{"formula": "3C-SiC", "case": "silicon self-interstitial, net spin 0 μB at charge +4 and 1 μB at charge +3", "xc": "DFT (r2SCAN)", "remark": "depends on the cell's size; such values missed their lab check", "luminescence band width at 0 K for capture of an electron by the defect with charge +4 [eV]": 0.26, "emission FWHM at 0 K for hole capture in charge state +3 [eV]": 0.28}
{"formula": "clean C54 TiSi2(001) surface", "case": "C atom (bonded to 3 H and F) of intact adsorbed CH3F, coverage 0.64 per nm²", "xc": "r2SCAN ΔSCF on r2SCAN+rVV10 geometries", "remark": "not checked against measurements; the thin slab distorts; the surface is metastable, as it has a lower form", "ΔBE(C 1s) vs. C bonded to 3 H and F in CH3F(g) (adsorbate-free surface work function added) [eV]": -2.24, "initial-state part of the C 1s shift (relative to C bonded to 3 H and F in gaseous CH3F, after adding the adsorbate-free surface's work function) [eV]": 1.06, "final-state (screening) part of the C 1s shift (relative to C bonded to 3 H and F in gaseous CH3F, after adding the adsorbate-free surface's work function) [eV]": -3.30}
{"formula": "tetragonal Zn2SnO4", "sg": "P4122", "case": "lithium at the zinc position, on the 4a site with 6 O neighbours at a mean 2.12 Å, with the pure elements as reservoirs", "xc": "rev-vdW-DF2 with HSE06 band edges", "remark": "not checked against measurements", "formation energy ΔE_f with the Fermi level at the center of the bandgap [eV]": 0.08, "preferred defect charge q with the electron chemical potential at mid-gap [e]": -1}
{"formula": "In substituting for Al at the Σ5 (310)[001] symmetric tilt grain boundary in θ-CuAl2", "case": "substituting for Al 3.5 Å from the boundary plane, one solute atom per 0.91 nm²", "xc": "DFT (r2SCAN)", "remark": "not checked against measurements", "solute binding energy relative to a substitutional site in bulk CuAl2, negative if bound [eV]": -0.01}
{"formula": "NH2/NH-terminated β-Si3N4(0001) (6.0 NH2 nm⁻², 6.0 NH nm⁻²)", "case": "band of the rock of NH2 bonded to Si (mixed with the Si-N stretch of NH bonded to Hf and Si; the lower in wavenumber of 2 such; one mode per cell) at the reacting site after the step N-H* + HfCp(NMe2)3 → N-Hf(C5H5)(NMe2)2* + HNMe2, 1.5 nm² cell", "xc": "DFT (PBEsol)", "remark": "not checked against measurements; the product may have lower forms", "surface-normal component of the infrared intensity per cell [km/mol]": 110}
{"formula": "Al(CH3)2Cl on Al-terminated Al3Ta(110) with a preadsorbed N(CH3)2 density of 3.6 × 10¹⁴ cm⁻²", "case": "1.4 nm² cell", "xc": "rev-vdW-DF2", "remark": "this method missed its lab check on clean surfaces", "E_ads (negative if bound) [eV]": -0.70, "adsorption energy relative to that on the clean surface (positive = destabilized) [eV]": 0.82}
{"formula": "a 6-layer stack of BN in Ab Ca Ab Bc Ab Bc stacking", "case": "sites lettered from the bottom, anions in capitals", "xc": "HSE06 on r2SCAN+rVV10 geometries", "remark": "not checked against measurements", "VBM relative to the vacuum level above (at 0.95 of the way from Γ to K) [eV]": -6.437, "layer 1 character of the valence-band maximum (bottom layer = 1) [%]": 16, "layer 2 character of the valence-band maximum (bottom layer = 1) [%]": 76, "layer 3 character of the valence-band maximum (bottom layer = 1) [%]": 8, "layer 4 character of the valence-band maximum (bottom layer = 1) [%]": 0.00, "layer 5 character of the valence-band maximum (bottom layer = 1) [%]": 0.00}
{"formula": "O dangling bond (backed by two Al) with F in place of the O near the interface of amorphous Al2O3 on monolayer WSe2", "case": "1.5 Å into the amorphous Al2O3 from interface 1", "xc": "HSE06+D3(BJ)", "remark": "one site in one model; not checked against measurements", "passivation reaction energy (negative if exothermic) exchanging atoms with F2 molecules and O2 molecules (Fermi level at mid-gap of monolayer WSe2) [eV]": -2.23}
{"formula": "amorphous In-Zn oxide (In:Zn = 1:5)", "case": "Zn atom (with a share of the trapped electrons; neighbours O at 1.94 and 2.06 Å; nearest metal Zn at 2.43 Å; 2.04 Å from the defect) at interstitial H (charge -1; as a hydroxyl; nearest metals Zn at 2.0 Å, Zn at 2.3 Å, Zn at 2.5 Å, Zn at 2.5 Å and Zn at 2.8 Å)", "xc": "LAK on r2SCAN geometries", "remark": "such values missed their lab check; a learned potential made the glass; it may ionize in a larger cell; metals trap two of the electrons, and in HSE06 such forms are almost never as stable as charge +1", "⁶⁷Zn C_Q [MHz]": 41.5, "EFG asymmetry parameter η": 0.82}
{"formula": "fluorinated β-Ga2O3(010) (2.9 nm⁻² terminal F, 8.7 nm⁻² bridging F)", "case": "etch step *GaF2 + *O + HF(g) + H2O(g) → *GaF2-F + *O-H + H2O(g) (HF splitting its H-F bond over GaF2 and O, with H2O as the proton's relay), at a site with one Ga that starts bonded to F at 1.75, F at 1.99, O at 1.87, O at 1.87 and O at 2.05 Å, 1.37 nm² cell", "xc": "transition-state theory on RPBE//r2SCAN+rVV10", "remark": "not checked against measurements; a barrierless path may exist; a higher saddle may lie on the way; the products lie above the transition state; the surface is metastable, as it has a lower form", "log10 of the elementary-step rate constant in s⁻¹ from the adsorbed state at T = 25 °C": -5.5, "log10 of the elementary-step rate constant in s⁻¹ from the adsorbed state at T = 250 °C": 2.4, "log10 of the elementary-step rate constant in s⁻¹ from the adsorbed state at T = 600 °C": 6.7}
{"formula": "amorphous Ga-Zn oxide (Ga:Zn = 5:1)", "case": "O atom (neighbours Ga at 1.85 Å (which has 4 O), Ga at 1.86 Å (5 O), Zn at 2.01 Å (5 O)), defect-free, quenched sample 1, rearranged to a lower form, 1 eV broadening, energy scale calibrated to ZnO's measured peak", "xc": "r2SCAN with half a core hole", "remark": "not checked against measurements; a learned potential made the glass", "oxygen K-edge photoabsorption cross section at peak 1 of 3 [Mb]": 1.03, "σ_peak (O K-edge, 2nd of 3 peaks) [Mb]": 1.26, "σ_peak (O K-edge XAS, peak 3 of 3) [Mb]": 0.58}
{"formula": "hydroxylated wurtzite ZnO(0001), with 5.6 bridging OH per nm²", "case": "surface Zn atom (bonded to 5 O; 1.2 Å below the adsorbate-free surface's top heavy atom; one of 2 alike) beside the adsorbed product of the step O-H* + O-InMe2* → (O)2InMe* + CH4 (earlier: InMe3 binds at O-H and loses Me as CH4), coverage 0.92 per nm²", "xc": "r2SCAN on r2SCAN+rVV10 geometries", "remark": "the slab has an unscreened polarization field; the product may have lower forms", "Bader effective charge of zinc in the ground state [e]": 1.30, "q_Bader(Zn) with the core hole (hole charge included) [e]": 1.88, "CLS_max − CLS_min for Zn 2p3/2 over like atoms (initial state) [eV]": 0.12}